First-principles data

- GaN, Mo substitutional on Ga (MoGa), in its lowest form at each charge: r2SCAN meta-GGA (remark: not checked against measurements) relaxation volume ΔV<sub>rel</sub> of the +2 charge state, Fermi energy at the valence band edge 6.1 Å3, relaxation volume in charge state +2 with the Fermi level at the conduction band minimum 17.5 Å3, slope of defect formation energy vs. (001) biaxial tensile strain, charge state +2, Fermi level at VBM -199 meV/%, minimum ∂E<sub>form</sub>/∂ε over orientations, uniaxial tension along [100] with lateral relaxation, charge state +2, Fermi level at E<sub>v</sub> -71 meV/%, maximum strain derivative of the defect formation energy over orientations, uniaxial tension along [100], charge state +2, Fermi level at the VBM -58 meV/%
- hexagonal La2O3 (space group P-3m1), interstitial H next to interstitial O, in its lowest form at each charge: HSE06 hybrid DFT (remark: not checked against measurements) relaxation volume ΔV<sub>rel</sub> of the +1 charge state, Fermi energy at the valence band edge 20.6 Å3, relaxation volume in charge state +1 with the Fermi level at the conduction band minimum 21.5 Å3, slope of defect formation energy vs. (001) biaxial tensile strain, charge state +1, Fermi level at VBM -161 meV/%, minimum ∂E<sub>form</sub>/∂ε over orientations, uniaxial tension along [100] with lateral relaxation, charge state +1, Fermi level at E<sub>v</sub> -46 meV/%, maximum strain derivative of the defect formation energy over orientations, uniaxial tension along [100], charge state +1, Fermi level at the VBM 6 meV/%
- quartz (O<sub>2</sub>Si) (space group P3<sub>2</sub>21, No. 154), Re substitutional on Si (ReSi), in its lowest form at each charge: HSE06 hybrid DFT (remark: not checked against measurements) relaxation volume ΔV<sub>rel</sub> of the +1 charge state, Fermi energy at the valence band edge 6.2 Å3, relaxation volume in charge state +1 with the Fermi level at the conduction band minimum 23.0 Å3
- 4H-CSi (space group P6<sub>3</sub>mc, No. 186), complex of a N substitutional on C and a C vacancy (NC–VC), in its lowest form at each charge: DD-r2SCAN (remark: not checked against measurements) relaxation volume ΔV<sub>rel</sub> of the +1 charge state, Fermi energy at the valence band edge -4.7 Å3, relaxation volume in charge state +1 with the Fermi level at the conduction band minimum -4.3 Å3, slope of defect formation energy vs. (001) biaxial tensile strain, charge state +1, Fermi level at VBM 119 meV/%, minimum ∂E<sub>form</sub>/∂ε over orientations, uniaxial tension along [100] with lateral relaxation, charge state +1, Fermi level at E<sub>v</sub> -12 meV/%, maximum strain derivative of the defect formation energy over orientations, uniaxial tension along [100], charge state +1, Fermi level at the VBM 145 meV/%
- α-Al2O3 (space group R-3c), Nb on Al's site, in its lowest form at each charge: HSE06 hybrid DFT (remark: not checked against measurements) relaxation volume ΔV<sub>rel</sub> of the +2 charge state, Fermi energy at the valence band edge 9.5 Å3, relaxation volume in charge state +2 with the Fermi level at the conduction band minimum 25.9 Å3, slope of defect formation energy vs. (001) biaxial tensile strain, charge state +2, Fermi level at VBM -78 meV/%, slope of defect formation energy vs. tensile strain, uniaxial stress along [100], charge +2, Fermi level at the valence band edge -27 meV/%
- C-type O<sub>3</sub>Y<sub>2</sub>, complex of a F substitutional on O and an O vacancy (FO–VO), in the lowest form on its migration path: DFT (PBEsol) (remark: a rival form or path lies close; not checked against measurements) relaxation volume ΔV<sub>rel</sub> of the +1 charge state, Fermi energy at the valence band edge 2.7 Å3, relaxation volume in charge state +1 with the Fermi level at the conduction band minimum 6.8 Å3
- AsGa (space group F-43m, No. 216), N solute atom at an As lattice site, coherent TB on (111),, a rotation twin, charge 0: r2SCAN (VASP) relaxation volume far from the fault -29.0 Å3
- β-N<sub>4</sub>Si<sub>3</sub>, Se substitutional on N (SeN), in its lowest form at each charge: r2SCAN meta-GGA (remark: a doubtful state; not checked against measurements) relaxation volume ΔV<sub>rel</sub> of the -1 charge state, Fermi energy at the valence band edge 13.4 Å3, relaxation volume in charge state -1 with the Fermi level at the conduction band minimum 11.1 Å3, slope of defect formation energy vs. (001) biaxial tensile strain, charge state -1, Fermi level at VBM -481 meV/%, minimum ∂E<sub>form</sub>/∂ε over orientations, uniaxial tension along [100] with lateral relaxation, charge state -1, Fermi level at E<sub>v</sub> -205 meV/%, maximum strain derivative of the defect formation energy over orientations, uniaxial tension along [100], charge state -1, Fermi level at the VBM -81 meV/%
- AlNi<sub>3</sub> (space group Pm-3m, No. 221), B<sub>i</sub> diffusion, at the highest saddle for diffusion in three dimensions, B next to 4 Ni and 2 Al: r2SCAN meta-GGA (remark: run without spin, though r2SCAN would give the crystal moments; rough, from a coarse k-mesh) trace of the relaxation volume tensor 11.0 Å3
- alpha-MoSi<sub>2</sub>, Nb substitutional on Mo (NbMo): r2SCAN meta-GGA (remark: not checked against measurements) trace of the relaxation volume tensor 3.2 Å3, formation energy sensitivity to equibiaxial tensile strain in the (001) plane, ∂E<sub>form</sub>/∂ε -27 meV/%, strain derivative of the defect formation energy under uniaxial tension along [100] -10 meV/%
- AlNi (space group Pm-3m, No. 221), Si substitutional on Al (SiAl): r2SCAN meta-GGA ΔV<sub>rel</sub>, 216-site supercell -2.2 Å3, distance from the point-defect atom to the closest nickel atom 2.40 Å, Bader net charge of the silicon atom forming the defect 0.17 e
- CW<sub>2</sub> (space group P-31m, No. 162), H interstitial defect (H<sub>i</sub>), most stable site, H next to 6 W and 2 C: r2SCAN meta-GGA (remark: rough, from a coarse k-mesh) trace of the relaxation volume tensor 1.0 Å3